DFT results

- BaMgTe2 in Pnma: HSE06 calculated VBM–CBM gap 1.95 eV
- Tm2CdGe2 in P4/mbm: r2SCAN d_NN(Ge–Ge) 2.49 Å, nearest-neighbour Cd–Ge distance 2.86 Å, nearest-neighbour Tm–Ge distance 2.90 Å
- As4La2PdRh3 in P-4m2: r2SCAN lanthanum electric field gradient (V_zz) 1.01 ×10²¹ V/m², electric field gradient asymmetry η at the lanthanum nucleus 0.03, La quadrupolar coupling constant C_Q (absolute value) 5.04 MHz, highest-frequency La NQR line 1.08 MHz
- As4CaY2Zr in P2/m: r2SCAN modulus of rigidity 54.9 GPa, Young's modulus 134 GPa, Poisson's ratio (μ) 0.22, density 5.33 g/cc, hydrostatic bulk modulus 81.1 GPa, universal anisotropy 0.56